We ran r2SCAN+rVV10 on RuCpEt(CO)2 adsorbed on amorphous Si3N4 with 4.3 NH2 and 4.3 NH per nm² (coverage 0.86 per nm², reacted: 1 of its C on 1 N, 1 of its O on 1 Si, inserted into a surface bond, and in the surface 1 Si-N bond opened) (remark: not checked against measurements; one small patch, and a learned potential made the glass; the surface is metastable, as it has a lower form; other products may be lower) and found that its reactive adsorption energy from the gas (negative if exothermic) is -1.04 eV.
We ran vdW-DF2 on WCl₅ on a TiN(111) slab whose next N layer is fully exchanged for O (coverage 1.08 per nm², reacted: split into WCl4 (unbound) and Cl (on Ti), 1 W-Cl bond opened) (remark: not checked against measurements; an idealized termination; other products may be lower) and found that its reactive adsorption energy from the gas (negative if exothermic) is -1.72 eV.
When F₂ adsorbed on Ru(0001) precovered with 1 ML H in fcc hollows (coverage 0.99 per nm², reacted: split into HF (with H from the surface, unbound) and F (on Ru), 1 F-F bond opened) is calculated with r2SCAN+rVV10 (remark: not checked against measurements), the reactive adsorption energy from the gas (negative if exothermic) is -5.59 eV.
We ran rev-vdW-DF2 on H₂O₂ on bare θ-TaN(0001) with an Ta outermost layer (coverage 1.12 per nm², reacted: split into 2 × OH (on Ta), 1 O-O bond opened) (remark: the same calculation in r2SCAN+rVV10 missed its lab check; the surface is metastable, as it has a lower form) and found that its reactive adsorption energy from the gas (negative if exothermic) is -8.29 eV.
When XeF2 adsorbed on α-cristobalite SiO2(101) with 2.4 OSiMe3 and 2.4 OH per nm² (coverage 0.61 per nm², reacted: split into Xe (unbound), F (on Si) and CH3F (with CH3 from the surface, unbound), 2 Xe-F bonds opened) is calculated with RPBE-D3//r2SCAN+rVV10 (remark: not checked against measurements; one of several forms of this termination; other products may be lower), the reactive adsorption energy from the gas (negative if exothermic) is -4.97 eV.
We ran rev-vdW-DF2 on HI on unpassivated NiSi(010) in Pnma notation (short axis = b) (coverage 0.89 per nm², reacted: split into I (on Si) and H (on Si), 1 I-H bond opened) (remark: not checked against measurements; the thin slab distorts; other products may be lower) and found that its reactive adsorption energy from the gas (negative if exothermic) is -2.45 eV.
When SiCl4 adsorbed on fluorinated monoclinic ZrO2(001), with 7.5 bridging F per nm² (coverage 0.93 per nm², reacted: split into SiCl3 (on O and Zr) and Cl (on Zr), 1 Si-Cl bond opened) is calculated with RPBE-D3//r2SCAN+rVV10 (remark: not checked against measurements; other products may be lower), the reactive adsorption energy from the gas (negative if exothermic) is -0.94 eV.
We ran ωB97M-V//r2SCAN+rVV10 on XeF₂ adsorbed on hydroxylated monoclinic HfO₂(-111), with 2.3 terminal OH, 2.3 bridging OH and 2.3 H₂O per nm² (coverage 0.76 per nm², reacted: split into Xe (unbound) and 2 × F (on Hf), 2 Xe-F bonds opened) (remark: not checked against measurements; other products may be lower) and found that its reactive adsorption energy from the gas (negative if exothermic) is -3.09 eV.
We ran rev-vdW-DF2//r2SCAN+rVV10 on SiH3(NMe2) adsorbed on Si(100)-(2×1), with one F on each dimer atom (coverage 0.85 per nm², reacted: split into SiC2H8NF (with F from the surface, unbound) and H (on Si), 1 Si-H bond opened) (remark: not checked against measurements; other products may be lower) and found that its reactive adsorption energy from the gas (negative if exothermic) is -1.10 eV.
When HCl on the bare tungsten (110) surface (coverage 0.88 per nm², reacted: split into Cl (on W) and H (on W), 1 Cl-H bond opened) is calculated with vdW-DF2 (remark: the same calculation in r2SCAN+rVV10 missed its lab check; other products may be lower), the reactive adsorption energy from the gas (negative if exothermic) is -2.22 eV.
We ran r2SCAN+rVV10 on PCl₃ adsorbed on Ir(111)-(2×2)-O with 0.25 ML O in fcc hollows (coverage 0.98 per nm², reacted: split into PCl2 (on Ir and O) and Cl (on Ir), 1 P-Cl bond opened) (remark: not checked against measurements; other products may be lower) and found that its reactive adsorption energy from the gas (negative if exothermic) is -3.54 eV.
We ran RPBE-D3//r2SCAN+rVV10 on GaMe3 adsorbed on Ge(100)-(2×1), with one H on each dimer atom (coverage 0.78 per nm², reacted: split into GaC2H6 (on Ge) and CH3 (on Ge), 1 Ga-C bond opened) (remark: not checked against measurements; other products may be lower) and found that its reactive adsorption energy from the gas (negative if exothermic) is -0.52 eV.
We ran r2SCAN+rVV10 on W(CO)₆ on the bare cobalt (0001) surface (coverage 1.19 per nm², reacted: split into WC5O5 (on Co) and CO (on Co), 1 W-C bond opened) (remark: this method missed its lab check; other products may be lower) and found that its reactive adsorption energy from the gas (negative if exothermic) is -2.93 eV.
When SiH4 adsorbed on bare amorphous InGaZnO4 (coverage 0.86 per nm², reacted: split into SiH3 (on O) and H (on Ga), 1 Si-H bond opened) is calculated with ωB97M-V//r2SCAN+rVV10 (remark: not checked against measurements; one small patch, and a learned potential made the glass; other products may be lower), the reactive adsorption energy from the gas (negative if exothermic) is -2.15 eV.
When HF precursor or reactant on an unpassivated α-Al₂O₃(1-102) surface (coverage 0.82 per nm², reacted: split into F (on Al) and H (on O), 1 F-H bond opened) is calculated with r2SCAN+rVV10 (remark: not checked against measurements), the reactive adsorption energy from the gas (negative if exothermic) is -2.25 eV.
When SiH3(NMe2) adsorbed on bare bixbyite In2O3(111) (coverage 0.56 per nm², reacted: split into SiC2H8N (on In and O) and H (on O), 1 Si-H bond opened) is calculated with rev-vdW-DF2//r2SCAN+rVV10 (remark: not checked against measurements; electrons probably enter the slab's conduction band, so it's sensitive to the cell and method; other products may be lower), the reactive adsorption energy from the gas (negative if exothermic) is -3.29 eV.
When AlCl₃ on F/H-terminated GaN(10-10) (one F atop every surface Ga, one H atop every surface N) (coverage 1.01 per nm², reacted: split into AlFCl2 (with F from the surface, on F) and Cl (on Ga), 1 Al-Cl bond opened) is calculated with r2SCAN+rVV10 (remark: not checked against measurements; counts from the monomer, though the vapour can be largely dimers; other products may be lower), the reactive adsorption energy from the gas (negative if exothermic) is -2.37 eV.
We ran rev-vdW-DF2//r2SCAN+rVV10 on Si₂Cl₆ on pristine rutile-type TiO₂(110) (coverage 0.87 per nm², reacted: split into Si2Cl4 (on O) and 2 × Cl (on Ti), 2 Si-Cl bonds opened) (remark: not checked against measurements; depends on the slab's thickness; other products may be lower) and found that its reactive adsorption energy from the gas (negative if exothermic) is -2.77 eV.
We ran r2SCAN+rVV10 on tBuCOOH adsorbed on Si0.5Ge0.5(100)-(2×1), with one H on each dimer atom (coverage 0.82 per nm², reacted: C5H11O2 (with H from the surface, on Si)) (remark: not checked against measurements; one random arrangement of the alloy; other products may be lower) and found that its reactive adsorption energy from the gas (negative if exothermic) is -1.26 eV.
We ran rev-vdW-DF2 on acetic acid vapor adsorbed on unpassivated Ti(0001) (coverage 0.84 per nm², reacted: split into C2H3O (on Ti) and OH (on Ti), 1 C-O bond opened) (remark: the same calculation in r2SCAN+rVV10 missed its lab check; the program warned about an electronic state; other products may be lower) and found that its reactive adsorption energy from the gas (negative if exothermic) is -6.09 eV.
When tricarbonyl(1,3-cyclohexadiene)ruthenium adsorbed on Mo(110), with half a layer of O in threefold hollows (2×1) (coverage 0.89 per nm², reacted: split into RuC8H8O2 (on Mo and O) and CO (on Mo), 3 Ru-C bonds opened) is calculated with r2SCAN+rVV10 (remark: not checked against measurements; other products may be lower), the reactive adsorption energy from the gas (negative if exothermic) is -2.03 eV.
When clean InP(110) with adsorbed SiH₂I₂ (coverage 0.68 per nm², reacted: split into SiH2I (on In and P) and I (on In), 1 I-Si bond opened) is calculated with r2SCAN+rVV10 (remark: this method missed its lab check; other products may be lower), the reactive adsorption energy from the gas (negative if exothermic) is -2.03 eV.
We ran rev-vdW-DF2 on H2S adsorbed on bare C54-TiSi2(001) (coverage 0.64 per nm², reacted: split into SH (on Si and Ti) and H (on Si and Ti), 1 S-H bond opened) (remark: not checked against measurements; the thin slab distorts; the surface is metastable, as it has a lower form; other products may be lower) and found that its reactive adsorption energy from the gas (negative if exothermic) is -1.76 eV.
When SiH₄ on pristine rutile-type SnO₂(110) (coverage 0.78 per nm², reacted: split into SiH3 (on O) and H (on O), 1 Si-H bond opened) is calculated with RPBE-D3//r2SCAN+rVV10 (remark: not checked against measurements; electrons probably enter the slab's conduction band, so it's sensitive to the cell and method; depends on the slab's thickness; other products may be lower), the reactive adsorption energy from the gas (negative if exothermic) is -2.91 eV.